Simulation summary

Task: estimate the harmonic transition-state theory on r2SCAN+rVV10//rev-vdW-DF2 result for the reaction CHNH* → CNH* + H* on Ru(10-15) (remark: the same calculation in rev-vdW-DF2 missed its lab check on barriers).
Answer: log10 of the forward rate constant in s⁻¹ (200 °C) 12.7, log10 of the forward rate constant in s⁻¹ (300 °C) 12.8, log10 of the forward rate constant in s⁻¹ (400 °C) 12.9 and log10 of the backward rate constant in s⁻¹ (300 °C, per site at unit coverages) 6.2

Task: estimate the harmonic transition-state theory on optB88-vdW//rev-vdW-DF2 result for CH3NH* → CH2NH* + H* on Al/Ni-terminated NiAl(110) (remark: the same calculation in rev-vdW-DF2 missed its lab check on barriers).
Answer: log10 of the forward rate constant in s⁻¹ (200 °C) 2.1, log10 of the forward rate constant in s⁻¹ (300 °C) 3.9, log10 of the forward rate constant in s⁻¹ (400 °C) 5.2 and log10 of the backward rate constant in s⁻¹ (300 °C, per site at unit coverages) 7.3